Computed values

A Zn atom (bonded to 4 O; 3.30 Å from the defect) at interstitial H (charge +1; as a hydroxyl; nearest metals Zn at 2.2 Å, Zn at 2.3 Å, Zn at 2.4 Å, In at 2.8 Å and In at 2.9 Å) in amorphous In-Ga-Zn oxide (In:Ga:Zn = 5:1:6) was studied in HSE06 on r²SCAN geometries (remark: such values missed their lab check; a learned potential made the glass), where its QCC C_Q for Zn-67 equals 12.7 MHz.

Within HSE06 on r²SCAN geometries, a Zn atom (bonded to 4 O; 3.61 Å from the defect) at interstitial H (charge +1; as a hydroxyl; nearest metals In at 2.6 Å, In at 2.6 Å, In at 2.7 Å, Ga at 2.8 Å and Ga at 2.8 Å) in low-density non-crystalline InGaZnO4 (mass density 5.53 g/cm³) (remark: such values missed their lab check; a learned potential made the glass; includes a lasting rearrangement of the glass) is found to have a QCC C_Q for Zn-67 of 32.1 MHz.

A Zn atom (bonded to 4 O; to 5 O without the defect; 2.76 Å from the defect) at an O vacancy holding one H (charge +1; as H on metal; the missing O was bonded to 4 Zn; nearest metals Zn at 1.7 Å, Zn at 2.1 Å, Zn at 2.8 Å, Zn at 3.2 Å and Zn at 3.6 Å) in non-crystalline Ga-Zn oxide of metal composition Ga:Zn = 1:5 was studied in r²SCAN (remark: such values missed their lab check; a learned potential made the glass; includes a lasting rearrangement of the glass), where its QCC C_Q for Zn-67 equals 21.2 MHz and its EFG tensor asymmetry equals 0.49.

A Zn atom (bonded to 4 O; to 5 O without the defect; 2.25 Å from the defect) at an O vacancy (charge +2; the missing O was bonded to 2 In and 2 Zn; nearest metals In at 2.2 Å, Zn at 2.3 Å, Zn at 2.4 Å, In at 2.6 Å and Zn at 3.4 Å) in non-crystalline In-Zn oxide of metal composition In:Zn = 1:2 was studied in LAK on r²SCAN geometries (remark: such values missed their lab check; a learned potential made the glass; includes a lasting rearrangement of the glass), where its QCC C_Q for Zn-67 equals 36.0 MHz.

Within r²SCAN, a Zn atom (bonded to 4 O at 1.84 to 2.00 Å) in In-Ga-Zn oxide (amorphous, 2:3:1 metal atomic ratio) (quenched structure 2, no defects) (remark: such values missed their lab check; a learned potential made the glass) is found to have a QCC C_Q for Zn-67 of -23.8 MHz and an EFG tensor asymmetry of 0.46.

A Zn atom (bonded to 4 O; 3.79 Å from the defect) at interstitial H (charge -1; as H on metal; nearest metals Ga at 1.7 Å, Zn at 2.0 Å, Zn at 2.4 Å, Zn at 2.8 Å and Zn at 3.2 Å) in In-Ga-Zn oxide (amorphous, 2:1:3 metal atomic ratio) was studied in LAK on r²SCAN geometries (remark: such values missed their lab check; a learned potential made the glass; usually not the lowest form at this charge), where its QCC C_Q for Zn-67 equals 29.7 MHz.

A Zn atom (bonded to 4 O at 1.92 to 2.14 Å) in In-Ga-Zn oxide (amorphous, 1:1:2 metal atomic ratio) (quenched structure 2, no defects) was studied in r²SCAN with semicore states (remark: such values missed their lab check; a learned potential made the glass), where its QCC C_Q for Zn-67 equals 31.0 MHz.

A Zn atom (neighbours O at 1.91, 1.93 and 1.99 Å; H at 1.73 Å; nearest metal Zn at 2.94 Å; 1.73 Å from the defect) at an O vacancy holding one H (charge -1; as H on metal; the missing O was bonded to 3 In and 1 Zn; nearest metals Zn at 1.9 Å, In at 2.2 Å, In at 2.2 Å, In at 2.8 Å and Zn at 3.5 Å) in In-Ga-Zn oxide (amorphous, 2:1:1 metal atomic ratio) was studied in r²SCAN (remark: such values missed their lab check; a learned potential made the glass; it may ionize in a larger cell; metals trap two of the electrons, and in HSE06 such forms are almost never as stable as charge +1; the sign means little, as η is near 1), where its QCC C_Q for Zn-67 equals -16.3 MHz and its EFG tensor asymmetry equals 0.91.

Within r²SCAN with semicore states, a Zn atom (bonded to 4 O at 1.97 to 2.07 Å) in In-Ga-Zn oxide (amorphous, 1:1:4 metal atomic ratio) (quenched structure 2, no defects) (remark: such values missed their lab check; a learned potential made the glass; the sign means little, as η is near 1) is found to have a QCC C_Q for Zn-67 of 16.9 MHz.

A Zn atom (bonded to 4 O; 3.05 Å from the defect) at interstitial H (charge -1; as H on metal; nearest metals In at 1.8 Å, Zn at 2.3 Å, In at 2.8 Å, Zn at 3.0 Å and Zn at 3.1 Å) in amorphous In-Ga-Zn oxide (In:Ga:Zn = 4:2:3) was studied in r²SCAN (remark: such values missed their lab check; a learned potential made the glass; usually not the lowest form at this charge), where its QCC C_Q for Zn-67 equals 29.6 MHz and its EFG tensor asymmetry equals 0.66.

Within HSE06 on r²SCAN geometries, a Zn atom (bonded to 5 O; 3.69 Å from the defect) at an O vacancy holding one H (charge +1; as H on metal; the missing O was bonded to 2 In and 1 Zn; nearest metals In at 1.8 Å, Zn at 1.9 Å, In at 2.1 Å, In at 3.3 Å and Zn at 3.4 Å) in In-Ga-Zn oxide (amorphous, 3:1:1 metal atomic ratio) (remark: such values missed their lab check; a learned potential made the glass; includes a lasting rearrangement of the glass; the sign means little, as η is near 1) is found to have a QCC C_Q for Zn-67 of -13.5 MHz.

A Zn atom (bonded to 4 O; 3.10 Å from the defect) at interstitial H (charge -1; as a hydroxyl; nearest metals Zn at 2.4 Å, In at 2.5 Å, In at 2.6 Å, In at 2.9 Å and In at 3.1 Å) in In-Ga-Zn oxide (amorphous, 5:1:3 metal atomic ratio) was studied in r²SCAN (remark: such values missed their lab check; a learned potential made the glass; it may ionize in a larger cell; metals trap two of the electrons, and in HSE06 such forms are almost never as stable as charge +1; includes a lasting rearrangement of the glass), where its QCC C_Q for Zn-67 equals -21.1 MHz and its EFG tensor asymmetry equals 0.36.

A Zn atom (bonded to 4 O; 3.46 Å from the defect) at an O vacancy holding two H (charge +2; as one H on metal and a hydroxyl; the missing O was bonded to 1 Ga and 3 Zn; nearest metals Ga at 1.7 Å, Zn at 2.0 Å, Zn at 2.1 Å, Zn at 2.4 Å and Ga at 3.3 Å) in In-Ga-Zn oxide (amorphous, 1:3:6 metal atomic ratio) was studied in HSE06 on r²SCAN geometries (remark: such values missed their lab check; a learned potential made the glass; includes a lasting rearrangement of the glass), where its QCC C_Q for Zn-67 equals 18.7 MHz.

Within LAK on r²SCAN geometries, a Zn atom (bonded to 4 O; 3.42 Å from the defect) at interstitial H (charge -1; as H on metal; nearest metals Ga at 1.6 Å, Zn at 2.0 Å, Ga at 2.6 Å, Ga at 2.9 Å and Ga at 3.0 Å) in In-Ga-Zn oxide (amorphous, 1:3:2 metal atomic ratio) (remark: such values missed their lab check; a learned potential made the glass; usually not the lowest form at this charge) is found to have a QCC C_Q for Zn-67 of 23.2 MHz.

Within r²SCAN, a Zn atom (bonded to 4 O; 3.15 Å from the defect) at an O vacancy holding one H (charge +1; as H on metal; the missing O was bonded to 4 In and 1 Zn; nearest metals Zn at 1.9 Å, In at 2.4 Å, In at 2.6 Å, In at 2.8 Å and In at 2.8 Å) in non-crystalline In-Zn oxide of metal composition In:Zn = 5:1 (remark: such values missed their lab check; a learned potential made the glass) is found to have a QCC C_Q for Zn-67 of -21.8 MHz and an EFG tensor asymmetry of 0.77.

Within r²SCAN, a Zn atom (bonded to 4 O; to 5 O without the defect; 3.76 Å from the defect) at an O vacancy (charge 0; the missing O was bonded to 2 In, 1 Ga and 1 Zn; nearest metals Ga at 1.5 Å, In at 1.9 Å, Zn at 2.0 Å, In at 2.6 Å and Ga at 3.0 Å) in In-Ga-Zn oxide (amorphous, 3:1:2 metal atomic ratio) (remark: such values missed their lab check; a learned potential made the glass) is found to have a QCC C_Q for Zn-67 of 26.9 MHz and an EFG tensor asymmetry of 0.09.